Relaxed structures from a DFT study of an O vacancy near the interface of Al2O3 on GaN(0001)

They can include metastable forms and reference structures, such as a clean host or a free molecule. Learned potentials proposed many of the starting structures, and made any amorphous part.

A reaction's end (Al52Ga75H6N75O78, charge +2), relaxed in r2SCAN:
286
Lattice="11.4785 0 0 -0.4415 11.47 0 -0.3313 -0.3754 23.6772" pbc="T T T"
N 7.858 5.457 -0.001
N 0.786 10.086 0.03
N 8.761 2.438 0.107
N 2.522 4.009 0.089
N 10.967 4.788 0.125
N 6.973 8.529 0.132
N 6.541 0.167 0.22
N 0.338 1.683 0.181
N 4.736 6.272 0.151
N 1.681 7.065 0.243
N 3.902 9.372 0.186
N 10.025 7.82 0.267
N 9.145 10.875 0.267
Ga 5.143 1.47 0.679
Ga 2.156 2.193 0.717
Ga 7.346 3.672 0.736
Ga 10.5 3.007 0.79
Ga 4.303 4.47 0.757
Ga 1.232 5.25 0.825
Ga 9.59 5.989 0.796
Ga 6.535 6.728 0.764
Ga 3.47 7.582 0.83
Ga 0.342 8.356 0.836
Ga 5.659 9.824 0.839
Ga 2.534 10.63 0.757
Ga 10.962 11.335 0.799
Ga 8.305 0.712 0.863
Ga 8.688 9.079 0.896
N 5.186 1.438 2.652
N 2.112 2.2 2.672
N 10.505 2.97 2.722
N 7.396 3.717 2.679
N 4.311 4.486 2.704
N 1.229 5.264 2.75
N 9.606 6.008 2.732
N 6.534 6.775 2.706
N 2.538 10.619 2.707
N 10.95 11.372 2.731
N 8.288 0.686 2.774
N 3.437 7.561 2.752
N 0.348 8.326 2.758
N 8.722 9.085 2.8
N 5.652 9.846 2.756
Ga 5.631 3.207 3.348
Ga 6.508 0.18 3.375
Ga 3.43 0.933 3.351
Ga 0.357 1.691 3.37
Ga 8.736 2.472 3.387
Ga 2.549 3.974 3.37
Ga 10.942 4.748 3.397
Ga 7.842 5.495 3.369
Ga 4.762 6.269 3.362
Ga 1.672 7.045 3.405
Ga 10.057 7.795 3.396
Ga 6.957 8.558 3.41
Ga 3.867 9.355 3.381
Ga 0.791 10.109 3.407
Ga 9.181 10.878 3.409
N 6.519 0.176 5.313
N 3.426 0.932 5.3
N 0.349 1.688 5.316
N 8.742 2.464 5.326
N 5.644 3.218 5.292
N 2.542 3.979 5.318
N 10.942 4.745 5.338
N 7.849 5.51 5.305
N 4.761 6.285 5.304
N 1.665 7.04 5.341
N 10.063 7.8 5.334
N 6.967 8.579 5.34
N 3.868 9.353 5.32
N 0.784 10.101 5.342
N 9.186 10.875 5.344
Ga 4.316 4.495 5.932
Ga 11.393 -0.089 5.999
Ga 8.289 0.674 5.968
Ga 5.186 1.44 5.956
Ga 2.106 2.196 5.979
Ga 10.512 2.958 5.986
Ga 7.408 3.731 5.958
Ga 1.227 5.256 5.992
Ga 9.611 6.018 5.972
Ga 6.531 6.788 5.955
Ga 3.434 7.564 5.955
Ga 0.345 8.317 5.992
Ga 8.747 9.085 5.978
Ga 5.636 9.864 5.964
Ga 2.545 10.625 5.979
N -0.072 -0.098 7.948
N 8.295 0.666 7.913
N 5.177 1.446 7.896
N 2.099 2.195 7.933
N 10.52 2.947 7.94
N 7.417 3.735 7.899
N 4.317 4.507 7.869
N 9.608 6.016 7.914
N 6.544 6.808 7.891
N 3.43 7.571 7.897
N 0.349 8.31 7.939
N 8.768 9.087 7.92
N 5.635 9.877 7.904
N 2.536 10.626 7.922
N 1.22 5.256 7.957
Ga 8.738 2.448 8.543
Ga 5.638 3.23 8.506
Ga 2.575 3.972 8.541
Ga 4.771 6.297 8.487
Ga 6.981 8.61 8.512
Ga 3.865 9.361 8.54
Ga 6.515 0.199 8.555
Ga 3.425 0.929 8.586
Ga 0.353 1.667 8.63
Ga 10.906 4.744 8.575
Ga 7.844 5.522 8.557
Ga 1.681 7.054 8.571
Ga 10.068 7.784 8.582
Ga 0.794 10.082 8.613
Ga 9.196 10.877 8.576
N 5.638 3.253 10.431
N 4.783 6.32 10.407
N 6.995 8.659 10.443
N 6.494 0.247 10.501
N 3.401 0.928 10.542
N 8.74 2.451 10.48
N 2.605 3.971 10.501
N 10.879 4.742 10.548
N 7.817 5.529 10.517
N 10.073 7.751 10.536
N 3.856 9.377 10.481
N 9.221 10.888 10.521
N 0.351 1.64 10.627
N 1.702 7.031 10.554
N 0.806 10.024 10.577
Ga 1.23 5.216 10.984
Ga 5.641 9.919 11.044
Ga 10.475 2.928 11.13
Ga 7.395 3.718 11.054
Ga 4.381 4.556 11.059
Ga 6.514 6.864 11.062
Ga 3.494 7.587 11.081
Ga 8.778 9.111 11.077
Ga 8.284 0.668 11.176
Ga 5.153 1.519 11.163
Ga 2.127 2.216 11.209
Ga 0.344 8.241 11.235
Ga 2.543 10.617 11.206
Ga 9.538 6.015 11.259
Ga -0.508 11.278 11.287
H 8.325 0.625 12.712
O 1.117 5.037 12.817
O 6.589 7.374 12.833
O 4.815 1.927 12.942
O 7.325 3.38 12.888
O 4.784 4.781 12.902
O 3.891 7.505 12.886
O 9.081 8.974 12.912
O 5.366 9.986 12.866
O 1.824 2.463 13.06
O 10.39 3.015 13.076
O 9.028 6.122 13.128
O -0.241 10.735 13.091
O 2.574 10.861 13.099
O 0.229 7.879 13.156
Al 8.154 7.674 13.637
Al 5.607 3.315 13.724
Al 0.499 3.61 13.766
Al 5.305 8.372 13.785
Al 8.739 2.904 13.878
Al 4.03 6.058 13.906
Al 0.846 6.394 13.9
Al 4.199 10.883 13.902
Al 10.582 9.228 14.033
Al 1.141 11.178 14.295
Al 2.811 2.436 14.546
O 2.424 6.211 14.744
O 8.642 1.343 14.766
O -0.295 5.249 14.783
Al 9.343 5.724 14.893
O 6.972 8.603 14.851
O 5.514 0.467 15.009
O 4.091 3.632 14.973
O 4.265 9.416 14.956
O 5.074 6.842 15.078
O 9.64 7.618 15.083
O 0.395 0.814 15.166
O 6.616 2.99 15.248
O 8.979 4 15.212
O 0.733 9.668 15.23
O 9.453 10.237 15.214
O 2.999 0.793 15.255
Al 10.128 0.496 15.366
O 1.311 3.198 15.385
Al 7.004 1.181 15.58
O 7.537 5.932 15.696
Al 7.963 9.633 15.921
Al 6.499 7.313 16.112
Al 7.458 4.217 16.298
Al 4.481 0.844 16.478
Al 2.436 6.491 16.486
O 7.251 11.082 16.539
Al 0.595 1.961 16.624
Al -0.11 5.004 16.562
Al 4.078 9.162 16.639
Al 4.345 3.974 16.689
O 10.308 1.375 16.884
O 9.785 5.823 16.927
O 0.788 6.405 16.938
Al 9.637 7.613 16.949
O 2.591 8.218 16.853
Al 1.009 9.144 16.872
O 7.991 8.283 17.092
O 6.136 1.423 17.212
O 3.821 2.387 17.259
O 5.912 4.514 17.384
O 3.253 5.224 17.409
O 5.346 8.075 17.361
O 10.813 8.859 17.419
O 3.966 10.755 17.45
O -0.102 3.513 17.51
O 8.486 3.849 17.85
Al 9.567 2.47 18.025
Al 7.147 0.34 18.052
O 1.517 1.428 18.131
O 1.567 9.88 18.477
Al 9.179 5.384 18.607
O 8.459 1.198 18.773
Al 3.216 2.305 18.899
O 9.682 7.203 19.01
Al 5.047 7.691 19.056
Al 10.296 9.312 19.071
Al 1.53 -0.006 19.21
Al 5.79 4.638 19.167
O 5.918 10.733 19.23
O 2.114 3.696 19.31
Al 2.886 5.338 19.337
O 8.696 10.1 19.325
Al 4.082 10.668 19.332
O -0.628 11.027 19.272
Al 0.299 3.458 19.387
O 10.746 4.97 19.448
O 4.617 6.03 19.408
O 3.754 8.834 19.438
O 10.547 2.187 19.525
O 1.677 6.674 19.471
Al 9.853 0.487 19.631
O 3.388 0.62 19.595
O 7.512 5.435 19.613
Al 1.939 8.472 19.644
O 4.803 3.24 19.691
H 7.328 6.391 19.797
Al -0.18 6.683 19.795
Al 7.139 9.614 19.8
O 6.561 7.968 19.948
O 0.104 8.516 20.069
O 1.561 -0.245 21.133
O 0.547 3.629 21.308
O 3.022 5.143 21.288
O 3.986 10.668 21.324
O 9.292 0.598 21.376
O 6.917 2.698 21.427
O 5.735 4.872 21.47
O 10.769 6.348 21.543
O 2.031 8.695 21.46
O 3.386 2.304 21.569
Al 5.136 3.012 21.554
O 9.089 3.828 21.554
O 7.215 9.763 21.58
Al 3.146 0.476 21.682
H 8.097 7.196 21.696
O 4.807 7.7 21.721
O 10.033 9.304 21.729
Al 0.476 9.629 21.767
Al 8.51 2.115 21.916
Al 2.22 3.661 21.891
Al 7.434 4.481 21.869
Al 10.662 4.561 21.932
Al 6.57 8.137 21.932
Al 4.415 5.961 21.978
Al 3.641 9.059 22.017
Al 9.689 7.592 22.142
Al 8.741 10.466 22.134
H 0.006 1.293 22.837
H 6.23 -0.27 22.878
H 1.352 6.714 22.9
N 3.082 0.51 23.646
N 5.257 2.86 23.623

A reaction's end (Al52Ga75H6N75O78, charge +2), relaxed in r2SCAN:
286
Lattice="11.4785 0 0 -0.4415 11.47 0 -0.3313 -0.3754 23.6772" pbc="T T T"
N 3.433 0.89 -0.001
N 8.77 2.422 0.148
N 2.53 4.008 0.082
N 6.988 8.524 0.112
N 0.821 10.121 0.143
N 6.55 0.155 0.229
N 0.35 1.687 0.213
N 10.986 4.771 0.178
N 4.742 6.276 0.18
N 3.891 9.363 0.155
N 1.689 7.067 0.265
N 10.061 7.834 0.257
N 9.18 10.875 0.273
Ga 5.168 1.471 0.704
Ga 2.171 2.2 0.734
Ga 7.367 3.707 0.689
Ga 6.569 6.709 0.733
Ga 10.501 2.997 0.828
Ga 4.317 4.464 0.761
Ga 1.254 5.246 0.847
Ga 9.585 5.993 0.774
Ga 3.483 7.582 0.845
Ga 5.66 9.807 0.818
Ga 2.583 10.643 0.811
Ga 8.311 0.695 0.876
Ga 0.359 8.356 0.873
Ga 8.703 9.075 0.884
Ga 10.967 11.356 0.864
N 5.195 1.432 2.672
N 2.118 2.198 2.691
N 7.405 3.723 2.661
N 4.314 4.481 2.71
N 9.61 6.012 2.721
N 6.546 6.77 2.69
N 5.654 9.836 2.743
N 2.557 10.619 2.745
N 8.292 0.676 2.786
N 10.508 2.965 2.752
N 1.238 5.261 2.768
N 3.442 7.562 2.765
N 0.355 8.324 2.784
N 8.728 9.082 2.793
N 10.953 11.375 2.778
Ga 5.647 3.209 3.344
Ga 6.511 0.167 3.38
Ga 3.441 0.938 3.374
Ga 0.363 1.696 3.399
Ga 8.729 2.472 3.388
Ga 2.558 3.971 3.386
Ga 10.942 4.752 3.398
Ga 7.847 5.492 3.364
Ga 4.774 6.265 3.356
Ga 1.68 7.041 3.42
Ga 10.056 7.792 3.401
Ga 6.962 8.55 3.4
Ga 3.882 9.348 3.401
Ga 0.801 10.107 3.428
Ga 9.178 10.871 3.427
N 6.516 0.167 5.319
N 3.425 0.929 5.318
N 0.346 1.685 5.339
N 8.733 2.458 5.332
N 5.645 3.213 5.293
N 2.541 3.974 5.332
N 10.937 4.744 5.342
N 7.846 5.505 5.307
N 4.762 6.28 5.303
N 10.057 7.796 5.34
N 6.963 8.575 5.336
N 3.871 9.346 5.335
N 1.663 7.035 5.353
N 0.783 10.095 5.358
N 9.178 10.868 5.359
Ga 4.319 4.49 5.934
Ga 8.282 0.67 5.979
Ga 5.189 1.437 5.96
Ga 2.105 2.192 5.993
Ga 10.502 2.957 5.988
Ga 7.403 3.728 5.965
Ga 1.221 5.252 5.995
Ga 9.605 6.014 5.976
Ga 6.529 6.785 5.955
Ga 3.434 7.555 5.96
Ga 0.34 8.31 5.999
Ga 8.738 9.078 5.986
Ga 5.637 9.858 5.974
Ga 2.544 10.618 5.987
Ga 10.945 11.373 6.006
N 8.28 0.66 7.926
N 5.17 1.44 7.901
N 2.09 2.186 7.946
N 10.505 2.943 7.942
N 7.402 3.728 7.911
N 4.312 4.5 7.873
N 9.595 6.009 7.918
N 6.532 6.806 7.894
N 3.418 7.561 7.901
N 0.336 8.299 7.945
N 8.751 9.08 7.929
N 5.626 9.875 7.916
N 2.524 10.614 7.928
N -0.087 -0.111 7.951
N 1.207 5.249 7.959
Ga 5.624 3.219 8.517
Ga 2.565 3.971 8.533
Ga 4.76 6.292 8.488
Ga 6.965 8.607 8.527
Ga 3.856 9.35 8.543
Ga 6.501 0.196 8.576
Ga 3.42 0.913 8.581
Ga 0.332 1.655 8.618
Ga 8.727 2.441 8.551
Ga 10.895 4.739 8.579
Ga 7.83 5.519 8.56
Ga 1.669 7.044 8.576
Ga 10.052 7.778 8.584
Ga 0.779 10.071 8.614
Ga 9.181 10.869 8.584
N 4.763 6.315 10.408
N 6.465 0.255 10.53
N 3.391 0.9 10.536
N 8.728 2.443 10.49
N 5.612 3.235 10.452
N 2.59 3.966 10.489
N 7.793 5.524 10.521
N 10.048 7.746 10.533
N 6.965 8.66 10.459
N 3.839 9.363 10.479
N 9.198 10.88 10.53
N 0.32 1.619 10.606
N 10.863 4.736 10.554
N 1.684 7.016 10.561
N 0.782 10.007 10.576
Ga 7.38 3.709 11.046
Ga 1.213 5.202 10.994
Ga 2.102 2.191 11.132
Ga 10.467 2.92 11.132
Ga 4.361 4.554 11.056
Ga 6.488 6.86 11.07
Ga 3.474 7.58 11.084
Ga 8.753 9.103 11.083
Ga 5.609 9.923 11.072
Ga 8.266 0.661 11.193
Ga 5.106 1.516 11.192
Ga 0.319 8.223 11.237
Ga 2.519 10.587 11.204
Ga 9.519 6.014 11.256
Ga -0.527 11.258 11.293
H 8.31 0.603 12.728
O 1.115 4.991 12.833
O 6.533 7.367 12.843
O 7.311 3.342 12.875
O 4.801 4.804 12.891
O 3.859 7.518 12.895
O 9.038 8.957 12.916
O 5.281 10.027 12.882
O 4.661 2 12.999
O 1.85 2.383 12.964
O 10.426 2.998 13.088
O 9.005 6.127 13.117
O 0.187 7.822 13.137
O -0.275 10.688 13.098
O 2.521 10.79 13.087
Al 8.097 7.667 13.642
Al 5.617 3.351 13.737
Al 0.598 3.502 13.732
Al 5.254 8.42 13.79
Al 8.757 2.925 13.871
Al 4.038 6.066 13.899
Al 0.855 6.367 13.898
Al 10.537 9.186 14.043
Al 4.112 10.93 13.976
Al 3.009 2.328 14.333
Al 1.116 11.048 14.305
O 2.434 6.192 14.74
O 8.689 1.37 14.762
O 6.909 8.643 14.821
O -0.271 5.326 14.866
Al 9.377 5.753 14.862
O 5.591 0.482 14.993
O 4.143 3.633 14.962
O 4.239 9.446 14.995
O 5.029 6.856 15.11
O 9.545 7.631 15.085
O 0.482 0.728 15.207
O 3.15 0.689 15.157
O 6.647 3.007 15.228
O 8.954 4.069 15.161
O 0.659 9.51 15.224
O 9.428 10.27 15.195
Al 10.193 0.521 15.345
O 1.467 3.09 15.261
Al 7.053 1.218 15.572
O 7.531 6.002 15.746
Al 7.91 9.699 15.856
Al 6.446 7.368 16.127
Al 7.448 4.26 16.261
Al 4.539 0.859 16.474
Al 2.531 6.534 16.462
O 7.263 11.14 16.538
Al 0.711 2.039 16.568
Al 4.34 3.97 16.682
Al -0.093 5.222 16.651
Al 4.079 9.209 16.682
O 10.387 1.542 16.784
Al 0.884 8.777 16.824
O 0.807 6.725 16.85
Al 9.407 7.612 16.949
O 2.653 8.234 16.887
O 9.787 5.876 17.024
O 7.848 8.395 17.065
O 6.167 1.477 17.208
O 3.835 2.374 17.246
O 0.168 3.677 17.448
O 5.916 4.516 17.372
O 3.226 5.218 17.405
O 5.311 8.091 17.403
O 10.63 8.802 17.406
O 4.002 10.792 17.496
O 8.496 3.814 17.748
Al 7.137 0.368 18.048
Al 9.519 2.433 17.976
O 1.555 1.448 18.105
O 1.439 9.794 18.458
O 8.505 1.157 18.748
Al 9.032 5.272 18.696
Al 3.266 2.302 18.904
O 9.072 7.091 19.009
Al 10.386 9.44 19.018
Al 1.588 -0.004 19.144
Al 5.062 7.696 19.106
Al 5.873 4.596 19.177
Al 0.348 3.497 19.305
O 5.936 10.807 19.273
O -0.584 11.114 19.275
O 10.56 2.261 19.428
O 2.173 3.681 19.355
O 10.747 5.04 19.362
Al 2.994 5.295 19.364
O 4.687 6.009 19.409
H 8.211 7.385 19.355
O 8.762 10.1 19.398
Al 4.107 10.675 19.377
O 1.776 6.621 19.497
O 3.731 8.842 19.491
O 3.381 0.598 19.591
Al 1.885 8.455 19.609
Al 9.902 0.559 19.671
O 4.813 3.225 19.682
O 7.525 5.043 19.82
O -0.039 8.268 19.849
Al 0.019 6.525 19.939
Al 7.164 9.712 19.851
O 6.572 8.074 19.965
O 1.563 -0.179 21.178
O 0.56 3.663 21.269
O 3.028 5.158 21.309
O 3.973 10.662 21.341
O 9.363 0.63 21.399
O 6.928 2.636 21.426
O 1.914 8.736 21.424
O 3.412 2.301 21.582
Al 5.165 3.005 21.59
O 9.152 3.747 21.579
Al 7.469 4.5 21.61
O 5.679 4.797 21.562
O 10.812 6.281 21.588
H 8.2 7.314 21.648
O 7.271 9.809 21.623
Al 3.162 0.497 21.719
O 4.805 7.689 21.707
O 10.191 9.35 21.741
Al 2.236 3.66 21.872
Al 6.594 8.159 21.91
Al 8.507 2.108 21.974
Al 10.676 4.491 22.011
Al 4.432 5.943 22.011
Al 3.595 9.03 21.971
Al 0.526 9.788 21.954
Al 9.781 7.615 22.13
Al 8.825 10.478 22.138
H 6.244 -0.267 22.887
H 0.004 1.289 22.869
H 1.356 6.707 22.923
N 5.269 2.845 23.648
N 7.56 5.09 23.586

A reaction's end (Al52Ga75H6N75O78, charge +2), relaxed in r2SCAN:
286
Lattice="11.4785 0 0 -0.4415 11.47 0 -0.3313 -0.3754 23.6772" pbc="T T T"
N 0.787 10.09 0.024
N 8.77 2.419 0.107
N 2.54 4.009 0.085
N 10.991 4.769 0.109
N 6.958 8.555 0.127
N 6.543 0.196 0.212
N 0.345 1.681 0.175
N 4.695 6.29 0.167
N 1.646 7.065 0.229
N 10.014 7.829 0.245
N 3.893 9.382 0.186
N 9.151 10.869 0.271
Ga 7.358 3.669 0.648
Ga 5.138 1.488 0.681
Ga 2.159 2.196 0.708
Ga 10.506 3 0.778
Ga 4.309 4.465 0.765
Ga 1.241 5.238 0.813
Ga 9.648 5.995 0.756
Ga 3.393 7.613 0.825
Ga 0.322 8.371 0.825
Ga 5.631 9.896 0.834
Ga 2.525 10.646 0.75
Ga 10.966 11.339 0.795
Ga 8.313 0.708 0.865
Ga 8.691 9.083 0.896
Ga 6.226 7.034 0.967
N 7.394 3.745 2.623
N 5.181 1.45 2.654
N 2.108 2.207 2.668
N 10.502 2.976 2.713
N 4.304 4.498 2.711
N 1.223 5.272 2.742
N 9.594 6.018 2.696
N 0.335 8.335 2.749
N 2.531 10.629 2.705
N 10.946 11.38 2.729
N 8.282 0.695 2.775
N 6.497 6.813 2.787
N 3.42 7.574 2.752
N 8.712 9.094 2.802
N 5.643 9.863 2.754
Ga 5.638 3.223 3.334
Ga 6.501 0.201 3.382
Ga 3.425 0.943 3.353
Ga 0.352 1.699 3.368
Ga 8.727 2.491 3.367
Ga 2.538 3.976 3.372
Ga 10.934 4.754 3.384
Ga 7.842 5.498 3.35
Ga 4.706 6.267 3.414
Ga 1.65 7.052 3.405
Ga 10.047 7.802 3.392
Ga 3.855 9.369 3.387
Ga 0.785 10.117 3.406
Ga 9.181 10.893 3.411
Ga 6.96 8.616 3.459
N 6.512 0.186 5.315
N 3.42 0.94 5.3
N 0.342 1.696 5.313
N 8.732 2.476 5.311
N 5.641 3.23 5.281
N 2.534 3.986 5.317
N 10.932 4.755 5.325
N 7.84 5.522 5.287
N 4.744 6.294 5.331
N 1.654 7.048 5.338
N 10.052 7.807 5.328
N 3.862 9.361 5.323
N 0.777 10.107 5.34
N 9.179 10.884 5.344
N 6.96 8.598 5.368
Ga 4.307 4.494 5.942
Ga 11.387 -0.081 6
Ga 8.283 0.687 5.969
Ga 5.181 1.453 5.956
Ga 2.098 2.203 5.981
Ga 10.502 2.967 5.979
Ga 7.402 3.742 5.955
Ga 1.216 5.263 5.992
Ga 9.603 6.025 5.97
Ga 6.525 6.797 5.961
Ga 3.417 7.577 5.971
Ga 0.335 8.324 5.994
Ga 8.747 9.097 5.992
Ga 5.622 9.881 5.983
Ga 2.536 10.634 5.983
N -0.079 -0.095 7.946
N 8.288 0.672 7.913
N 5.172 1.454 7.894
N 2.093 2.2 7.932
N 10.514 2.953 7.931
N 7.41 3.742 7.895
N 4.311 4.51 7.873
N 9.601 6.022 7.91
N 6.538 6.814 7.892
N 3.42 7.577 7.905
N 0.342 8.314 7.938
N 8.763 9.093 7.927
N 5.627 9.886 7.916
N 2.529 10.631 7.922
N 1.213 5.261 7.953
Ga 8.734 2.454 8.543
Ga 5.633 3.234 8.513
Ga 2.567 3.979 8.544
Ga 4.763 6.302 8.492
Ga 6.975 8.617 8.522
Ga 6.507 0.209 8.568
Ga 3.42 0.933 8.587
Ga 0.345 1.67 8.627
Ga 10.901 4.749 8.577
Ga 7.838 5.528 8.561
Ga 1.671 7.057 8.581
Ga 10.062 7.788 8.589
Ga 3.857 9.366 8.552
Ga 0.786 10.085 8.616
Ga 9.19 10.884 8.584
N 5.632 3.253 10.435
N 4.779 6.324 10.408
N 6.988 8.664 10.448
N 6.483 0.255 10.513
N 3.398 0.926 10.538
N 8.739 2.454 10.477
N 2.601 3.976 10.499
N 10.876 4.744 10.547
N 7.812 5.532 10.516
N 10.069 7.754 10.537
N 3.852 9.376 10.486
N 9.214 10.889 10.527
N 0.344 1.637 10.618
N 1.696 7.03 10.559
N 0.801 10.022 10.575
Ga 1.225 5.216 10.998
Ga 10.476 2.929 11.135
Ga 7.393 3.72 11.052
Ga 4.377 4.56 11.064
Ga 6.508 6.866 11.068
Ga 3.489 7.587 11.091
Ga 8.773 9.111 11.089
Ga 5.634 9.923 11.06
Ga 8.279 0.673 11.181
Ga 5.138 1.526 11.18
Ga 2.121 2.214 11.193
Ga 0.339 8.24 11.247
Ga 2.537 10.614 11.206
Ga 9.536 6.019 11.262
Ga -0.511 11.274 11.294
H 8.319 0.626 12.715
O 1.113 5.027 12.83
O 6.584 7.376 12.834
O 7.327 3.368 12.878
O 4.794 4.793 12.899
O 3.883 7.502 12.893
O 9.078 8.964 12.919
O 5.349 9.986 12.876
O 4.764 1.966 12.957
O 1.837 2.447 13.033
O 10.407 3.004 13.074
O 9.035 6.127 13.12
O -0.241 10.711 13.09
O 2.569 10.84 13.091
O 0.229 7.86 13.159
Al 8.145 7.669 13.648
Al 5.618 3.331 13.733
Al 0.527 3.582 13.777
Al 5.299 8.372 13.797
Al 8.749 2.897 13.872
Al 4.031 6.056 13.917
Al 0.847 6.381 13.92
Al 4.181 10.879 13.929
Al 10.58 9.205 14.049
Al 1.145 11.146 14.293
Al 2.879 2.406 14.486
O 8.667 1.334 14.756
O -0.284 5.247 14.82
O 2.427 6.202 14.76
Al 9.352 5.726 14.881
O 6.972 8.608 14.854
O 5.548 0.464 14.996
O 4.119 3.642 14.971
O 4.259 9.411 14.97
O 5.081 6.846 15.075
O 9.652 7.61 15.093
O 0.424 0.79 15.157
O 3.053 0.761 15.222
O 6.644 2.984 15.232
O 8.994 4.008 15.184
O 0.732 9.638 15.234
O 9.46 10.23 15.218
Al 10.155 0.488 15.359
O 1.375 3.152 15.353
Al 7.032 1.178 15.575
O 7.549 5.938 15.655
Al 7.968 9.633 15.929
Al 6.507 7.307 16.115
Al 7.486 4.217 16.277
Al 4.512 0.839 16.474
Al 2.431 6.482 16.503
O 7.268 11.086 16.548
Al 0.64 1.962 16.605
Al -0.15 5.041 16.613
Al 4.362 3.979 16.691
Al 4.082 9.15 16.654
O 10.344 1.386 16.858
O 2.598 8.207 16.862
Al 1.001 9.109 16.881
O 9.749 5.822 16.982
O 0.775 6.439 16.951
Al 9.623 7.6 16.973
O 7.985 8.276 17.091
O 6.158 1.433 17.2
O 3.847 2.383 17.251
O 5.938 4.542 17.355
O 3.267 5.225 17.42
O 5.351 8.061 17.364
O 10.801 8.845 17.435
O -0.04 3.521 17.494
O 3.987 10.752 17.453
O 8.514 3.815 17.786
Al 9.593 2.455 18.011
Al 7.165 0.361 18.056
O 1.551 1.404 18.109
O 1.581 9.858 18.477
Al 9.099 5.347 18.695
O 8.494 1.191 18.772
Al 3.258 2.302 18.898
Al 5.87 4.638 19.146
O 9.675 7.201 19.059
Al 5.083 7.678 19.066
Al 10.285 9.276 19.094
Al 1.542 -0.021 19.195
O 5.924 10.787 19.248
O 2.148 3.681 19.316
Al 2.927 5.323 19.347
O 8.701 10.102 19.345
Al 4.098 10.661 19.332
O -0.609 10.992 19.275
Al 0.329 3.446 19.368
O 10.745 4.946 19.45
O 4.66 6.015 19.439
O 3.772 8.821 19.45
O 10.605 2.154 19.485
O 1.695 6.649 19.477
Al 9.886 0.474 19.627
O 3.408 0.615 19.604
Al 1.955 8.449 19.642
O 4.831 3.258 19.679
O 7.548 5.128 19.765
Al -0.176 6.657 19.793
Al 7.131 9.664 19.828
O 6.533 8.049 19.976
O 0.121 8.492 20.077
O 1.579 -0.257 21.13
O 0.586 3.601 21.298
O 3.032 5.143 21.302
O 4.001 10.657 21.336
O 9.342 0.573 21.38
O 6.936 2.616 21.379
Al 5.171 3.014 21.549
O 9.192 3.672 21.484
Al 7.532 4.414 21.452
O 10.764 6.31 21.547
O 2.039 8.675 21.466
O 3.423 2.298 21.572
O 5.742 4.813 21.58
O 7.22 9.786 21.617
Al 3.164 0.473 21.664
H 8.085 7.212 21.699
O 10.047 9.286 21.725
Al 0.486 9.616 21.749
O 4.811 7.681 21.756
Al 8.525 2.061 21.917
Al 2.251 3.647 21.877
Al 10.684 4.509 21.901
Al 6.576 8.134 21.875
Al 4.444 5.939 21.962
Al 3.65 9.046 22.005
Al 9.68 7.571 22.105
Al 8.766 10.451 22.134
H 0.011 1.289 22.831
H 6.232 -0.247 22.87
H 1.323 6.714 22.886
H 7.029 5.676 23.322
N 7.732 4.949 23.429
N 3.087 0.517 23.644
N 5.262 2.865 23.629
